[PBEsol] NbRh2Zn (Fm-3m): heat of formation = -0.47 eV per atom
[r²SCAN] Ag4Mg5Tl (P4/mmm): heat of formation = -0.18 eV per atom
[HSE06] CaCrH6 (R-3): heat of formation = 0.04 eV per atom
[HSE06] AgCo2AlTe4 (I-42m) (remark: not the ground state; doubtful: it relaxed to a cell whose proportions differ from the given one's by over 8%): heat of formation = 0.06 eV per atom
[PET-MAD-S 1.6 (machine-learned potential)] Ag3YGa2Se6 (I-4): heat of formation = -0.76 eV per atom
[vdW-DF-C09] Sn2Mg2SeTe3 (P3m1) (remark: doubtful: it includes the strain energy of another functional's geometry): heat of formation = -0.42 eV per atom
[LAK] Pd2Cu2Sn (C2/m) (remark: doubtful: it includes the strain energy of another functional's geometry): heat of formation = -0.16 eV per atom
[PBEsol] PtAg2Au2 (Cm): heat of formation = -0.01 eV per atom
[r²SCAN] Mo4SiC2P (P-6m2): heat of formation = -0.16 eV per atom
[GAM] Zn10SeSTe8 (C222) (remark: doubtful: it includes the strain energy of another functional's geometry): heat of formation = -0.31 eV per atom
[PBEsol] PbSi4C5 (Cm): heat of formation = 0.15 eV per atom
[PBEsol] MgZn4S3Se2 (R3m): heat of formation = -0.87 eV per atom
[LDA] ZnBi2O6 (C2) (remark: doubtful: it includes the strain energy of another functional's geometry): heat of formation = -1.03 eV per atom
[r²SCAN] AgAlZr2O6 (Pmm2): heat of formation = -2.83 eV per atom
[WC] Ba2BiCl (R-3m) (remark: doubtful: it includes the strain energy of another functional's geometry): heat of formation = -1.55 eV per atom
[r²SCAN] GaAsAl4N2P4 (Cm): heat of formation = -0.56 eV per atom
[PBEsol] Sr2Cd2As3 (C2/m): heat of formation = -0.76 eV per atom
[PBEsol] BaSrCo4O8 (P-31m) (remark: not the ground state; doubtful): heat of formation = -1.51 eV per atom
[PBEsol] rubidium dibromoiodate (R-3m): heat of formation = -1.11 eV per atom
[LAK] Ir4Bi4TeS3 (R3): heat of formation = -0.22 eV per atom
[MACE-MPA-0 (machine-learned potential)] AuAlO2 (R3m) (remark: doubtful: it relaxed to a cell whose proportions differ from the given one's by over 8%): heat of formation = -1.54 eV per atom
[PBEsol] PbHgSe2 (P4/mmm): heat of formation = -0.29 eV per atom
[LDA] GeTa4C4Sn (I-4) (remark: doubtful: it includes the strain energy of another functional's geometry): heat of formation = 0.46 eV per atom
[WC] SrH2 (P63/mmc): heat of formation = -0.57 eV per atom; vs experimental value: SrH2 (α, PbCl2 type, Pnma): formation enthalpy -177 kJ/mol (298 K)